Computed values

| Crystal | Case | Functional | Remark | Closest approach of the molecule's S to any surface Hf atom [Å] | q_Bader of the adsorbed molecule [e] |
|---|---|---|---|---|---|
| amorphous HfO2 with 6.7 OH per nm² | ethanethiol adsorbed, 1.19 nm² cell | r2SCAN+rVV10 | one patch of a glass that a learned potential made | 2.97 | 0.03 |